- Ir [No. 225], (11 -1 1) facet, miscut from (100), without reconstruction: LDA on rescaled PBEsol geometries (remark: not checked against measurements) workfunction 5.81 eV
- reaction Ni(CO)4* → Ni(CO)3* + CO* on Al/Ni-terminated NiAl(110) precovered with 6.4 CO per nm², slab cell with a surface area of 0.94 nm²: optB88-vdW//rev-vdW-DF2 (remark: the same calculation in rev-vdW-DF2 missed its lab check on clean surfaces' barriers; it binds differently on the clean surface) ETS(covered) − ETS(clean), both relative to the gas phase 0.33 eV
- amorphous Al2O3 with 7.2 OH per nm², reaction O-H* + MoCl5 → O-MoCl4* + HCl at a full inhibitor layer of 1,3-diisopropylimidazol-2-ylidene (bound by IiPr → IiPr*; 0.9 per nm²), 1.11 nm² cell, gas at 10 Pa: transition-state theory on optB88-vdW//r2SCAN+rVV10 (remark: not checked against measurements; one patch of a glass that a learned potential made; the slab has a lower form; with estimated vibrations) Arrhenius activation energy Ea with the adsorbed state as initial state, T = 400 °C 0.56 eV, base-10 logarithm of the unimolecular rate constant from the adsorbed state in s⁻¹ at 400 °C 9.0, decadic logarithm of the reverse reaction rate constant, k in s⁻¹, at 400 °C 6.3, log10 of the fraction of impinging molecules that react at 400 °C 0.0
- dissociative ionization of gaseous CF₃CHFCHF₂ into CHF₂CFCF₃ + H⁺ + 2 e⁻ by electron impact, parent molecule: 1,1,1,2,3,3-hexafluoropropane: CCSD(T)//ωB97X-D3(BJ) thermochemical reaction threshold ΔE(0 K) 17.96 eV
- rearranged form of amorphous Si3N4 with NH2 and NH, one impact of a neutral 15 eV Ar atom, incident along the normal, aimed at a point 0.1 Å from the middle of the widest gap between the top atoms, on a line that passes 1.87 Å from H 2.1 Å below the top and 0.54 Å from N 3.1 Å below the top, slab at 0 K, at the moment of the greatest force on the projectile: r2SCAN+rVV10 on r2SCAN geometries (remark: not checked against measurements; one trajectory, not a mean; a learned potential made the glass) E_pot − E_pot(slab at rest, projectile at ∞) 5.94 eV
- glassy InGaZnO₄, O atom (bonded to 1 In and 2 Ga; 2.91 Å from the defect) at an O vacancy (charge +2; the missing O was bonded to 2 In and 1 Ga; nearest metals In at 2.3 Å, Ga at 2.9 Å, In at 3.0 Å, Ga at 3.7 Å and Ga at 3.8 Å): r2SCAN (remark: not checked against measurements; a learned potential made the glass; without the cell's charged background, about 0.2 eV higher per unit of positive charge; with the core hole its sign may differ) O 1s BE shift (initial state only) vs. mean O BE of the defect-free film 0.14 eV, initial-state contribution to the O 1s binding energy shift, referenced to the same atom with no defect present 0.14 eV
- diamond cubic Si, O–Pt defect pair (Oᵢ–Pt_{Si}), charge +1, spin 1/2, about Cs symmetry, nucleus: Si with 4 Si at 2.35 to 2.37 Å, 6.03 Å from the atom with the most spin, mean of 2 alike: PBEsol on HSE06 geometries (remark: probably depends on the cell's size) Voronoi atomic spin population ρ 0.018 electrons
- initially bare Cu(110), after adsorbing 2.8 Br per nm², reaction HBr(g) → Br(surface) + 1/2 H2(g), 0.72 nm² cell: r2SCAN+rVV10 (remark: this method missed its lab check) mean differential reaction energy over the range from zero to this coverage -1.86 eV
- decomposition of the SiN adsorbate to N and Si adatoms on aluminum-terminated Al₃Ti(110): harmonic transition-state theory on RPBE//rev-vdW-DF2 log10 of the rate constant of the forward reaction in s⁻¹ at 200 °C 7.6, log10 of the rate constant of the forward reaction in s⁻¹ at 300 °C 8.5, log10 of the rate constant of the forward reaction in s⁻¹ at 400 °C 9.1, log10 of the reverse rate coefficient in s⁻¹ per surface site at 300 °C, for unit coverages of the reacting species 8.1
- cyclo[C(CHCH)CHCHCHCHCH]* → cyclo[C(CHC)CHCHCHCHCH]* + H* on Ru(0001): harmonic transition-state theory on optB88-vdW//rev-vdW-DF2 (remark: the same calculation in rev-vdW-DF2 missed its lab check on barriers) log10 of the rate constant of the forward reaction in s⁻¹ at 200 °C 9.9, log10 of the rate constant of the forward reaction in s⁻¹ at 300 °C 10.5, log10 of the rate constant of the forward reaction in s⁻¹ at 400 °C 10.9, log10 of the reverse rate coefficient in s⁻¹ per surface site at 300 °C, for unit coverages of the reacting species 7.9
- isolated system of one neutral yttrium atom and one neutral zirconium atom, lowest state identified, spin-unrestricted SCF: scalar-relativistic r2SCAN Nα − Nβ at R = 0.7 Å 1, Nα − Nβ at R = 0.8 Å 1, Nα − Nβ at R = 0.9 Å 1, Nα − Nβ at R = 1 Å 3, Nα − Nβ at R = 1.1 Å 1, Nα − Nβ at R = 1.2 Å 3
- the gas-phase reaction Ru(nacnac)2 → Ru(nacnac) + nacnac, nacnac: N,N'-dimethyl-2,4-pentanediiminato: ωB97M-V//PBE0-D3(BJ) (remark: not checked against measurements; a ground state's spin is unsure) bond dissociation enthalpy, ΔH_298 406.7 kJ/mol, Gibbs free energy change of the reaction at 298 K and 1 bar 334 kJ/mol, Gibbs free energy change of the reaction at 500 K and 1 bar 284 kJ/mol, Gibbs free energy change of the reaction at 700 K and 1 bar 234 kJ/mol
- gas-phase reaction TeI2 → TeI + I: a collision-limit estimate on PBE0-D3(BJ) (remark: not checked against measurements; spin-orbit coupling is treated only roughly) log10 of an upper bound on the high-pressure rate constant in s⁻¹ at 200 °C -1.3, log10 of an upper bound on the high-pressure rate constant in s⁻¹ at 300 °C 1.6, log10 of an upper bound on the high-pressure rate constant in s⁻¹ at 400 °C 3.7
- the reaction AlH(CH3)2* → Al(CH3)2* + H* on Al-terminated θ-CuAl2(001) precovered with 2.2 acac per nm², 1.83 nm² cell, acac: acetylacetonate: rev-vdW-DF2 (remark: this method missed its lab check on clean surfaces' barriers; the layer has a lower arrangement that the search missed; the surface itself rearranges; counts from the reactant's rearranged layer; the clean surface's cell may differ in width) ETS(covered) − ETS(clean), both relative to the gas phase 0.17 eV
- TiC [No. 225], vacancy-mediated migration of Cu, substituting for C, as a complex with a vacant C site: RPBE on r2SCAN geometries (remark: the same calculation in r2SCAN missed its lab check) Ea for diffusion at constant cv 2.38 eV
- pristine Mo(110) compared with an amorphous Si₃N₄ surface carrying 4.3 NH₂ and 4.3 NH groups per nm², initial uptake of tricarbonyl(cycloheptatriene)molybdenum after the inhibitor aniline (100 Pa; a layer with a one-molecule gap in each cell wherever it stays), P_prec = 10 Pa: transition-state theory on r2SCAN+rVV10 (no better than guessing on published processes) (remark: this method missed its lab check on sticking probabilities; first steps on ideal surfaces, not a film's selectivity; one patch of a glass that a learned potential made; the slab has a lower form; this approach missed its lab check on selectivity; uptake on Mo(110) may be too high) log10 of the uptake rate ratio of Mo(110) to Si₃N₄ at 150 °C 13.5, log10 of the uptake rate ratio of Mo(110) to Si₃N₄ at 250 °C 12.0, log10 of the uptake rate ratio of Mo(110) to Si₃N₄ at 350 °C 11.0
- a-In–Ga–Zn–O with cation ratio In:Ga:Zn = 2:1:1, In atom (bonded to 6 O; 2.53 Å from the defect) at interstitial H (charge -1; as a hydroxyl; nearest metals In at 2.5 Å, Zn at 2.5 Å, In at 2.6 Å, In at 2.6 Å and Zn at 2.7 Å): LAK on r2SCAN geometries (remark: such values missed their lab check, which had only other elements; a learned potential made the glass; metals trap two of the electrons, and in HSE06 such forms are almost never as stable as charge +1) C_Q(¹¹⁵In) 252 MHz
- Ga₀.₇₅Sc₀.₂₅N, layered hexagonal, buckling suppressed by constraint, Y dopant on 4.17% of cation sites, fully relaxed Ga₃₄Sc₁₂Y₂N₄₈ supercell, one special quasi-random structure: r2SCAN+rVV10 average Bader charge per Ga atom 1.67 e, average Bader charge per Sc atom 1.90 e, average Bader charge per Y atom 1.99 e, average Bader charge per N atom -1.74 e
- polar orthorhombic HfO₂ (space group 29) with a cation-site Ti fraction of 6.25%, (111) film, -3% biaxial strain, Hf₃₀Ti₂O₆₄ SQS cell, homogeneous polarization switching via Pbcm with O crossing the cation planes: r2SCAN+rVV10 volume per cation site (TS) 31.18 Å^3, calculated electronic band gap (at the transition state) 3.51 eV
- BH(CO)(g) dissociating to BH(g) and CO(g): r2SCAN-D4//ωB97X-D3(BJ) (remark: not checked against measurements) bond strength (BDE, 0 K) 2.84 eV
- gas-phase ion-pair formation e⁻ + SiMe3(NMe2) → SiMe3⁺ + NMe2⁻ + e⁻: B2GP-PLYP-D3(BJ)//ωB97X-D3(BJ) (remark: not checked against measurements) thermochemical reaction threshold ΔE(0 K) 9.74 eV
- one rhenium atom on free-standing monolayer 1H-MoS₂ with one molybdenum vacancy: r2SCAN+rVV10 (remark: this method missed its lab check; a second code binds it more weakly) binding energy at the most stable site, relative to the free atom (positive = bound) 13.48 eV
- w-GaN:Sc with Sc at 25% of cation sites, (0001) film, biaxial strain ε = -3%, one quasi-random cation arrangement in a Ga₃₆Sc₁₂N₄₈ cell: PBEsol (remark: not checked against measurements) longitudinal acoustic velocity along c (open circuit) 7.71 km s⁻¹
- gas-phase dissociation BH2Ph⁻ → BHPh⁻ + H: ωB97M-V//ωB97X-D3(BJ) (remark: not checked against measurements) E_diss at 0 K 4.36 eV